First-principles data

When Zn2Mo2C [P6_3/mmc] is calculated with r²SCAN+rVV10+SOC, the electronic density of states near the Fermi level (within about 0.2 eV) is 0.747 states/eV per atom.
We ran optPBE-vdW on Au2ZrLaGe2 [P-3m1] and found that its electronic density of states near the Fermi level (within about 0.2 eV) is 0.628 states/eV per atom.
When Ti2S3Te [P3m1] is calculated with TPSS, the electronic density of states near the Fermi level (within about 0.2 eV) is 0.357 states/eV per atom.
When Ag5Sn [C2] (-1% biaxial strain in the (100) plane) is calculated with r2SCAN, the electronic density of states near the Fermi level (within about 0.2 eV) is 0.273 states/eV per atom, the strain energy E_s is 1.184 meV/atom and the average in-plane stress (σ_xx + σ_yy)/2 (tensile > 0) is -1.058 GPa.
When ReCrB2 [Amm2] is calculated with PBEsol, the electronic density of states near the Fermi level (within about 0.2 eV) is 0.599 states/eV per atom, the average Fermi velocity is 4.346 10⁵ m/s, the modulus of rigidity (Hill average) is 194.2 GPa, the VRH Young's modulus is 492.0 GPa, the VRH Poisson's ratio is 0.267 and the speed of sound (longitudinal, polycrystalline) is 7.152 km s⁻¹.
When SrZn2Al2 [I4/mmm] (on the lattice of LaZn2Al2) is calculated with MS-PBEl, the electronic density of states near the Fermi level (within about 0.2 eV) is 0.348 states/eV per atom.
When Pt2HfSi2 [I4/mmm] is calculated with PBEsol, the electronic density of states near the Fermi level (within about 0.2 eV) is 0.615 states/eV per atom.
We ran r2SCAN on YCuAl [P-62m] and found that its electronic density of states near the Fermi level (within about 0.2 eV) is 0.468 states/eV per atom.
When BiZnAgO4 [I-4] is calculated with r2SCAN, the electronic density of states near the Fermi level (within about 0.2 eV) is 0.298 states/eV per atom.
When L12 Pd3Ti [Pm-3m] is calculated with HSEsol, the electronic density of states near the Fermi level (within about 0.2 eV) is 0.281 states/eV per atom and the average Fermi velocity is 3.283 10⁵ m/s.
When Ga2Pt2LuSr [P-3m1] is calculated with r²SCAN+SOC, the electronic density of states near the Fermi level (within about 0.2 eV) is 0.448 states/eV per atom.
We ran LDA on Al2CuZr2 [P4/mbm] (cell parameters taken from Zr2AuAl2) and found that its electronic density of states near the Fermi level (within about 0.2 eV) is 0.495 states/eV per atom.
We ran r2SCAN on NbTaHf [Imma] (cell parameters taken from HfTaW) and found that its electronic density of states near the Fermi level (within about 0.2 eV) is 1.722 states/eV per atom, its orientationally averaged unscreened plasma frequency is 4.291 eV and its direction-averaged ρλ is 7.997 10⁻¹⁶ Ω m².
We ran r2SCAN on Al3Ca2Ge [P-6m2] and found that its electronic density of states near the Fermi level (within about 0.2 eV) is 0.424 states/eV per atom, its orientationally averaged unscreened plasma frequency is 3.792 eV, its free-carrier plasma energy in the ab plane is 4.348 eV, its c-axis Drude plasma frequency is 2.306 eV, its direction-averaged ρλ is 20.03 10⁻¹⁶ Ω m² and its bulk resistivity × MFP, basal plane is 15.49 10⁻¹⁶ Ω m².
We ran PBEsol on ZnPd6Ta [P4/mmm] and found that its electronic density of states near the Fermi level (within about 0.2 eV) is 0.459 states/eV per atom, its modulus of rigidity (Hill average) is 83.25 GPa, its VRH Young's modulus is 219.8 GPa, its C11 is 280.1 GPa, its C12 is 170.3 GPa and its C13 is 167.9 GPa.
We ran r²SCAN+SOC on YRuCu [Imma] and found that its electronic density of states near the Fermi level (within about 0.2 eV) is 0.587 states/eV per atom.
When B2 GaRh is calculated with r2SCAN, the electronic density of states near the Fermi level (within about 0.2 eV) is 0.391 states/eV per atom, the average Fermi velocity is 4.945 10⁵ m/s, the orientationally averaged unscreened plasma frequency is 5.271 eV and the direction-averaged ρλ is 14.38 10⁻¹⁶ Ω m².
When Zn3AgLa2 [P-6m2] is calculated with r2SCAN, the electronic density of states near the Fermi level (within about 0.2 eV) is 0.964 states/eV per atom, the orientationally averaged unscreened plasma frequency is 3.767 eV, the free-carrier plasma energy in the ab plane is 3.616 eV, the direction-averaged ρλ is 15.39 10⁻¹⁶ Ω m² and the bulk resistivity × MFP, basal plane is 16.91 10⁻¹⁶ Ω m².
When Ga4N3As [P3m1] (biaxially strained by -1.5% in the (10-10) plane) is calculated with AM05, the electronic density of states near the Fermi level (within about 0.2 eV) is 0.091 states/eV per atom.
We ran PBEsol on CuRuW2 [Cmmm] (cell parameters taken from W2RuPt) and found that its electronic density of states near the Fermi level (within about 0.2 eV) is 0.620 states/eV per atom, its orientationally averaged unscreened plasma frequency is 5.686 eV and its direction-averaged ρλ is 9.323 10⁻¹⁶ Ω m².
We ran SOGGA on AlRu4Mo3 [Cmmm] (cell parameters taken from Ta3Ru4Al) and found that its electronic density of states near the Fermi level (within about 0.2 eV) is 1.008 states/eV per atom.
When Ni2Zn3Y [Cmmm] is calculated with WC, the electronic density of states near the Fermi level (within about 0.2 eV) is 0.578 states/eV per atom.
When PtMo2Nb [P4_2/mmc] is calculated with HSE06, the electronic density of states near the Fermi level (within about 0.2 eV) is 0.951 states/eV per atom.
We ran r2SCAN on Sc4As3S [Cmmm] (cell parameters taken from Sc4As3Se) and found that its electronic density of states near the Fermi level (within about 0.2 eV) is 0.245 states/eV per atom.